Task: estimate the DFT (r2SCAN) result for the asymmetric Σ75 CSL boundary (3 4̄ 0)/(2 1̄1 10) (52.2°) with S solute atoms in BCC W (minimum-energy arrangement found, solute density 2.66 atoms nm⁻²) (remark: not checked against measurements).
Answer: average segregation energy per solute atom, referenced to the solute's most stable site in bulk W (negative = bound) -3.60 eV